First-principles data

| compound | case | method | remark | energy position of peak 5 of 5 in the O K-edge X-ray absorption near-edge structure [eV] |
|---|---|---|---|---|
| amorphous indium zinc oxide with an atomic In:Zn ratio of 1:2 | O atom (neighbours Zn at 2.02 Å (which has 4 O), In at 2.12 Å (5 O), Zn at 2.16 Å (5 O), In at 2.19 Å (4 O); 2.85 Å from the defect) at an O vacancy (charge 0; the missing O was bonded to 2 In and 1 Zn; nearest metals Zn at 1.6 Å, In at 1.7 Å, In at 1.8 Å, In at 3.3 Å and Zn at 3.6 Å), convolved with a 1 eV broadening function, energies calibrated on the observed peak of ZnO | LAK with a full core hole on r²SCAN geometries | such values missed their lab check; a learned potential made the glass | 545.0 |